Simulation summary

r2SCAN predicts that an O atom (bonded to 1 Ga and 3 Zn; 3.49 Å from the defect) at an O vacancy with one H 2.6 Å away (charge -1; as H on metal; the missing O was bonded to 4 Zn; the metals nearest to the vacant site are Zn at 1.5 Å, Zn at 1.6 Å, Zn at 1.8 Å, Zn at 2.1 Å and Zn at 3.5 Å) in amorphous GaZnO_x (Ga/Zn = 1/2) (remark: such values missed their lab check; a learned potential made the glass; metals trap two of the electrons, and in HSE06 such forms are almost never as stable as charge +1) has an oxygen-17 quadrupolar coupling C_Q of -3.60 MHz and an asymmetry parameter of the nuclear quadrupole interaction of 0.64.
r2SCAN predicts that an O atom (bonded to 3 Ga; 3.85 Å from the defect) at interstitial H (charge +1; as a hydroxyl; nearest metals Ga at 2.5 Å, Ga at 2.5 Å, Ga at 2.7 Å, Ga at 2.9 Å and Ga at 3.1 Å) in non-crystalline Ga2O3 (remark: such values missed their lab check; a learned potential made the glass) has an oxygen-17 quadrupolar coupling C_Q of 6.42 MHz and an asymmetry parameter of the nuclear quadrupole interaction of 0.38.
r2SCAN gives an O atom (bonded to 3 In and 1 Zn at 2.11 to 2.20 Å) in amorphous multicomponent oxide with In, Ga and Zn cations in a mole ratio of 2:1:1 (quenched, defect-free, sample ID 8) (remark: such values missed their lab check; a learned potential made the glass) an oxygen-17 quadrupolar coupling C_Q of -0.96 MHz and an asymmetry parameter of the nuclear quadrupole interaction of 0.80.
HSE06 on r²SCAN geometries predicts that an O atom (bonded to 1 In, 1 Ga and 2 Zn; 2.81 Å from the defect) at interstitial H (charge -1; as H on metal; nearest metals In at 1.9 Å, Ga at 1.9 Å, Zn at 2.6 Å, Ga at 2.8 Å and Zn at 3.1 Å) in amorphous In-Ga-Zn oxide (In:Ga:Zn = 1:4:1) (remark: such values missed their lab check; a learned potential made the glass; usually not the lowest form at this charge; includes a lasting rearrangement of the glass; the sign means little, as η is near 1) has an oxygen-17 quadrupolar coupling C_Q of 2.02 MHz.
HSE06 on r²SCAN geometries predicts that an O atom (bonded to 4 In at 2.06 to 2.46 Å) in amorphous InZnO_x (In/Zn = 5/1) (quenched, defect-free, sample ID 5) (remark: such values missed their lab check; a learned potential made the glass) has an oxygen-17 quadrupolar coupling C_Q of -3.39 MHz.
HSE06 on r²SCAN geometries gives an O atom (bonded to 4 Zn at 1.87 to 2.02 Å) (the higher in coupling of 2 such) in amorphous GaZnO_x (Ga/Zn = 1/5) (quenched, defect-free, sample ID 6) (remark: such values missed their lab check; a learned potential made the glass) an oxygen-17 quadrupolar coupling C_Q of 2.59 MHz.
r2SCAN gives an O atom (bonded to 2 In and 1 Ga; to 3 In and 1 Ga without the defect; 3.18 Å from the defect) at interstitial H (charge -1; as a hydroxyl; nearest metals In at 2.6 Å, In at 2.7 Å, In at 2.7 Å, In at 2.8 Å and In at 2.9 Å) in amorphous multicomponent oxide with In, Ga and Zn cations in a mole ratio of 2:3:1 (remark: such values missed their lab check; a learned potential made the glass; it may ionize in a larger cell; metals trap two of the electrons, and in HSE06 such forms are almost never as stable as charge +1; includes a lasting rearrangement of the glass; the sign means little, as η is near 1) an oxygen-17 quadrupolar coupling C_Q of 4.77 MHz and an asymmetry parameter of the nuclear quadrupole interaction of 0.92.
HSE06 on r²SCAN geometries predicts that an O atom (bonded to 3 Ga; 3.17 Å from the defect) (the lower in coupling of 2 such) at an O vacancy (charge +2; the missing O was bonded to 3 Ga; nearest metals Ga at 1.9 Å, Ga at 2.8 Å, Ga at 2.9 Å, Ga at 3.1 Å and Ga at 3.6 Å) in amorphous Ga-Zn oxide (Ga:Zn = 5:1) (remark: such values missed their lab check; a learned potential made the glass; includes a lasting rearrangement of the glass) has an oxygen-17 quadrupolar coupling C_Q of 4.67 MHz.
HSE06 on r²SCAN geometries predicts that an O atom (bonded to 1 In and 2 Ga; 2.70 Å from the defect) at an O vacancy holding two H (charge 0; as two H on metals; the missing O was bonded to 2 Ga and 1 Zn; nearest metals Zn at 1.7 Å, Ga at 1.9 Å, Ga at 2.1 Å, Ga at 3.1 Å and Zn at 3.3 Å) in amorphous multicomponent oxide with In, Ga and Zn cations in a mole ratio of 1:2:1 (remark: such values missed their lab check; a learned potential made the glass) has an oxygen-17 quadrupolar coupling C_Q of 5.81 MHz.
r2SCAN gives an O atom (bonded to 2 In and 2 Zn at 1.89 to 2.13 Å) in amorphous InZnO_x (In/Zn = 1/2) (quenched, defect-free, sample ID 7) (remark: such values missed their lab check; a learned potential made the glass) an oxygen-17 quadrupolar coupling C_Q of 2.38 MHz and an asymmetry parameter of the nuclear quadrupole interaction of 0.29.
LAK on r²SCAN geometries gives an O atom (bonded to 1 In, 1 Ga and 2 Zn; 2.74 Å from the defect) at two interstitial H from a split H2 (charge 0; as one H on metal and a hydroxyl; the metals nearest to either H are Zn at 1.6 Å, Ga at 2.4 Å, Zn at 2.5 Å, Ga at 2.6 Å and Zn at 2.7 Å) in InGaZnO4 in a low-density amorphous state at 5.53 g/cm³ (remark: such values missed their lab check; a learned potential made the glass) an oxygen-17 quadrupolar coupling C_Q of -3.03 MHz.
LAK on r²SCAN geometries gives an O atom (neighbours Ga at 2.11 Å (which has 6 O), In at 2.12 Å (5 O), In at 2.18 Å (5 O), In at 2.31 Å (4 O); 3.44 Å from the defect) at an O vacancy holding one H (charge -1; as H on metal; the missing O was bonded to 2 In and 1 Ga; nearest metals In at 1.6 Å, Ga at 1.8 Å, In at 2.2 Å, In at 3.5 Å and In at 3.5 Å) in amorphous InGaO_x (In/Ga = 2/1) (remark: such values missed their lab check; a learned potential made the glass; it may ionize in a larger cell; metals trap two of the electrons, and in HSE06 such forms are almost never as stable as charge +1) an oxygen-17 quadrupolar coupling C_Q of -2.18 MHz and an asymmetry parameter of the nuclear quadrupole interaction of 0.84.